Simulation summary

We ran PBE on Ba2ZrTiO6 in Pmm2, #25 (+1% biaxial strain in the (010) plane, other dimensions held) and found that its strain-induced change in total energy is 2.274 meV per atom and its mean in-plane stress (negative in compression) is 2.854 GPa. When CdMgBr2I2 in Pmm2, #25 (+1.2% shear strain between [010] and [001]) is calculated with PET-OMat-S+D3(BJ) (machine-learned potential), the strain-induced change in total energy is 0.126 meV per atom and the shear stress is 0.087 GPa. We ran PBEsol on Zn8S7Te in P3m1 (-1.2% uniaxial strain along [11-20]) and found that its strain-induced change in total energy is 0.908 meV per atom and its σ (uniaxial, tension positive) is -1.091 GPa. We ran PET-OMat-S (machine-learned potential) on NaCu3Ru2S6 in C2/m, #12 (+2.25% shear strain between [100] and [010]) and found that its strain-induced change in total energy is -0.855 meV per atom and its shear stress is 0.072 GPa. When 24R-SiC (+4.5% shear strain between [1-100] and [0001]) is calculated with PBE, the strain-induced change in total energy is 10.62 meV per atom and the shear stress is 7.159 GPa. When ordered W0.375Mo0.625N in Cm, #8 (+1.5% uniaxial strain along [001], other dimensions held) is calculated with PET-OMat-S (machine-learned potential), the strain-induced change in total energy is 4.687 meV per atom and the σ (uniaxial, tension positive) is 9.793 GPa. We ran PET-OMAD-S (machine-learned potential) on InYAl2N4 in P-42m, #111 (+0.5% biaxial strain in the (110) plane) and found that its strain-induced change in total energy is 0.576 meV per atom and its mean in-plane stress (negative in compression) is 1.381 GPa. We ran PBEsol on monoclinic NaOH in P21/m, #11 (+1% biaxial strain in the (001) plane) and found that its strain-induced change in total energy is 0.470 meV per atom and its mean in-plane stress (negative in compression) is 1.004 GPa. We ran SevenNet-l3i5 (machine-learned potential) on CoNi2B3 in Amm2 (+3% biaxial strain in the (001) plane) and found that its strain-induced change in total energy is 12.91 meV per atom and its mean in-plane stress (negative in compression) is 8.513 GPa. We ran SevenNet-0 (machine-learned potential) on CoNiSi4 in P4/mmm, #123 (+1.5% biaxial strain in the (001) plane) and found that its strain-induced change in total energy is 1.431 meV per atom and its mean in-plane stress (negative in compression) is 1.315 GPa. We ran MACE-MPA-0 (machine-learned potential) on NbZrO4 in P4/mmm, #123 (+3.6% uniaxial strain along [110]) and found that its strain-induced change in total energy is 19.30 meV per atom and its σ (uniaxial, tension positive) is 15.37 GPa. We ran rigid-ion Morse (force field) on CoNi5O6 in P-3m1, #164 (+1.2% biaxial strain in the (0001) plane) and found that its strain-induced change in total energy is 3.057 meV per atom and its mean in-plane stress (negative in compression) is 4.326 GPa. We ran PBEsol on ordered Si0.5Ge0.5 in Cm, #8 (+2.25% shear strain between [001] and [010]) and found that its strain-induced change in total energy is 1.446 meV per atom and its shear stress is 0.953 GPa. When InGaAl2P4 in R3m, #160 (-0.75% uniaxial strain along [0001]) is calculated with GFN1-xTB (tight binding), the strain-induced change in total energy is 0.450 meV per atom and the σ (uniaxial, tension positive) is -0.854 GPa. We ran MACE-MPA-0 (machine-learned potential) on ordered NiGe0.5Si0.5 in P21/m, #11 (+0.8% biaxial strain in the (100) plane) and found that its strain-induced change in total energy is 0.851 meV per atom and its mean in-plane stress (negative in compression) is 1.319 GPa. We ran GFN1-xTB (tight binding) on ordered InP0.2As0.8 in I-4, #82 (+2% biaxial strain in the (001) plane, other dimensions held) and found that its strain-induced change in total energy is 7.744 meV per atom and its mean in-plane stress (negative in compression) is 2.130 GPa. When K5AgSe3 in P-62m, #189 (+1.5% biaxial strain in the (0001) plane) is calculated with PET-OMat-S (machine-learned potential), the strain-induced change in total energy is 2.381 meV per atom and the mean in-plane stress (negative in compression) is 0.616 GPa. When Si3Ge2Sn in P3m1, #156 (+2.4% biaxial strain in the (10-10) plane) is calculated with GFN1-xTB (tight binding), the strain-induced change in total energy is 11.19 meV per atom and the mean in-plane stress (negative in compression) is 2.958 GPa. We ran rigid-ion Morse (force field) on SnSi2O6 in C2, #5 (-0.75% biaxial strain in the (001) plane) and found that its strain-induced change in total energy is 0.323 meV per atom and its mean in-plane stress (negative in compression) is -0.440 GPa. When In6Ga2Te3Se5 in Pm, #6 (+2% biaxial strain in the (001) plane) is calculated with PBE+D3(BJ), the strain-induced change in total energy is 4.638 meV per atom and the mean in-plane stress (negative in compression) is 1.254 GPa. We ran MACE-MPA-0 (machine-learned potential) on HfW2MoN4 in P-3m1, #164 (+3% biaxial strain in the (10-10) plane) and found that its strain-induced change in total energy is 36.05 meV per atom and its mean in-plane stress (negative in compression) is 17.74 GPa. When Cu2CoMnO4 in I-4m2, #119 (-1% biaxial strain in the (001) plane) is calculated with MACE-MPA-0 (machine-learned potential) (remark: doubtful: it relaxed to a cell whose proportions differ from the given one's by over 8%), the strain-induced change in total energy is 1.698 meV per atom and the mean in-plane stress (negative in compression) is -2.581 GPa. We ran EAM (force field) on TiTaMo4 in P2/m (-1.5% biaxial strain in the (001) plane) and found that its strain-induced change in total energy is 8.807 meV per atom and its mean in-plane stress (negative in compression) is -5.840 GPa. When ordered W0.5Mo0.5Te2 in P-3m1, #164 (-0.75% biaxial strain in the (0001) plane) is calculated with rev-vdW-DF2, the strain-induced change in total energy is 1.447 meV per atom and the mean in-plane stress (negative in compression) is -1.174 GPa. When Hf5NbC6 in C2/m, #12 (+2% biaxial strain in the (001) plane) is calculated with r2SCAN (remark: doubtful), the strain-induced change in total energy is 17.28 meV per atom. We ran EAM (force field) on W4Mo3 in C2/m, #12 (+1.5% uniaxial strain along [001]) and found that its strain-induced change in total energy is 4.024 meV per atom and its σ (uniaxial, tension positive) is 5.381 GPa. When Pb2Ti4O9F2 in C2/m, #12 (+2.25% shear strain between [010] and [100]) is calculated with PET-OMAD-S (machine-learned potential), the strain-induced change in total energy is 1.041 meV per atom and the shear stress is 1.202 GPa. We ran PET-OMat-S (machine-learned potential) on PbSiGe6 in Amm2, #38 (+0.8% uniaxial strain along [010]) and found that its strain-induced change in total energy is 0.448 meV per atom and its σ (uniaxial, tension positive) is 0.679 GPa. We ran PBEsol on HfTiO4 in Pmn21 (-3.6% biaxial strain in the (010) plane, other dimensions held) (remark: doubtful) and found that its strain-induced change in total energy is 22.88 meV per atom. We ran PBE on MgHfSi2O7 in C2, #5 (+3% uniaxial strain along [010], other dimensions held) and found that its strain-induced change in total energy is 7.136 meV per atom and its σ (uniaxial, tension positive) is 6.804 GPa. When ordered Hf0.25Ti0.75N in P4/mmm, #123 (+3% biaxial strain in the (100) plane) is calculated with GFN1-xTB (tight binding), the strain-induced change in total energy is 22.08 meV per atom and the mean in-plane stress (negative in compression) is 11.03 GPa. We ran MACE-MPA-0 (machine-learned potential) on MgPb2Se2Te in Imm2, #44 (+0.75% biaxial strain in the (010) plane) and found that its strain-induced change in total energy is 1.109 meV per atom and its mean in-plane stress (negative in compression) is 0.799 GPa.